Q: What does r²SCAN+rVV10 give for HfCl4 adsorbed on a full inhibitor layer of (dimethylamino)dimethyl(3,3,3-trifluoropropyl)silane (bound by SiMe2(C2H4CF3)(NMe2) → SiC6H13NF3* + CH3*; 1.3 per nm²), less one molecule per cell, on W (110), bare (1.48 nm² periodic slab model)?
A: The shortest distance from the molecule's Cl to the surface's W is 2.52 Å, the shortest distance from the molecule's Hf to the surface's W is 2.75 Å, the height of the precursor's Hf above the undisturbed layer's top heavy atom is -2.5 Å and the net Bader charge of the adsorbed molecule is -0.77 e.